Crystal  Space group  System  Theory  Remark  Result
α-cristobalite SiO2(101) with 4.9 single silanols per nm²  -  reaction O-SiH(NMe2)(OH)* + H2O → O-SiH(OH)2* + HNMe2 (co-reactant's ligand exchange; following O-H* + SiH(NMe2)3 → O-SiH(NMe2)2* + HNMe2 and then O-SiH(NMe2)2* + H2O → O-SiH(NMe2)(OH)* + HNMe2; the grafted Si is bonded to one O of the surface), 1.63 nm² cell  transition-state theory on HSE06-D3(BJ)//r²SCAN+rVV10  r2SCAN+rVV10 missed its lab check on barriers; a higher saddle may lie on the way; the products lie above the transition state  log10(r/s⁻¹) per free site from the gas at 1 Torr and 100 °C -0.5; log10(r/s⁻¹) per free site from the gas at 1 Torr and 200 °C -0.1; log10(r/s⁻¹) per free site from the gas at 1 Torr and 300 °C 0.2; log10(r/s⁻¹) per free site from the gas at 1 Torr and 400 °C 0.4; log10 surface reaction rate constant (s⁻¹, from the adsorbed state, 100 °C) -0.4; log10 surface reaction rate constant (s⁻¹, from the adsorbed state, 200 °C) 2.2
monoclinic ZrO2  P21/c  Nb on Zr's site next to Si on Zr's site, charge -1, spin 1, about C1 symmetry, nucleus: Zr with 7 O at 2.07 to 2.26 Å, 3.45 Å from the atom with the most spin  HSE  hardly checked against measurements for such a metal; the isotropic part is numerically unsure by about 3 MHz; the isotropic part lacks core polarization  A(⁹¹Zr) principal value (smallest in magnitude) -3.29 MHz; intermediate-magnitude principal value of the ⁹¹Zr hyperfine tensor -3.73 MHz; zirconium-91 principal hyperfine coupling (largest in magnitude) -4.23 MHz
gaseous Na3(C7H18NSi)3 (C7H18NSi has SMILES CC(C)(C)[N-][Si](C)(C)C)  -  from the crystal with space group P-1, 2 formula units per primitive cell, an ordered model of a disordered crystal  rev-vdW-DF2  -  electric dipole moment 0.57 D; d_avg(Na–N) 2.357 Å; average distance between bridged Na atoms 3.495 Å
β-Si₃N₄(0001), surface coverage 6.0 NH₂ nm⁻² and 6.0 NH nm⁻²  -  reaction N-H* + V(NMe2)4 → N-V(NMe2)3* + HNMe2 (first ligand exchange), 1.50 nm² cell  RPBE//r²SCAN+rVV10  not checked against measurements; includes a rearrangement after desorption  E_des of the gaseous product -2.00 eV
diamond cubic Si  -  Pt on a lattice site neighboring a Na interstitial defect, charge 0, spin 1/2, about C1 symmetry, nucleus: Na with 9 Si at 2.51 to 2.83 Å and 1 Pt at 2.67 Å, part of the defect, 2.67 Å from the atom with the most spin  HSE  the ground state is unsure; the isotropic part lacks core polarization  ²³Na isotropic hyperfine coupling constant -0.38 MHz; axial component (A∥ − A_iso)/2 of the sodium-23 hyperfine tensor 0.52 MHz
hydroxylated α-Al₂O₃(0001) slab bearing 15.3 bridging OH per square nanometer of surface  -  band of the O-H stretch of hydrogen-bonded OH bonded to two Al (the lower in wavenumber of 2 such; one mode per cell) at the reacting site before the step O-SiMe3* + Al2Me6 → O-Al2Me5* + SiMe4 (earlier: SiMe3(NMe2) binds at O-H and loses NMe2 as HNMe2), 1.4 nm² cell  GGA-PBEsol  not checked against measurements; rough, from few k-points  infrared band strength per cell, summed over the two in-plane axes 610 km/mol
gas-phase reaction Y(Me-amd)3 → Y(Me-amd)2 + Me-amd  -  Me-amd: N,N'-dimethylacetamidinato  a collision-limit estimate on PBE0-D3(BJ)  not checked against measurements  upper-limit estimate of log10(k_∞ / s⁻¹) at T = 200 °C -29.9; upper-limit estimate of log10(k_∞ / s⁻¹) at T = 300 °C -21.1; upper-limit estimate of log10(k_∞ / s⁻¹) at T = 400 °C -14.9
HfZrO₄  Pc  substitutional Sc impurity at the Hf site neighboring a vacant O site, on the O site with 2 Hf + 2 Zr neighbours at a mean 2.19 Å, net spin 1 μB at charge -2 and 0 μB at charge -3, in a metastable form at charge -3  HISS  the pair isn't bound at some charges; such values missed their lab check  vertical excitation energy from the defect level to the CBM, initial charge state -3 0.99 eV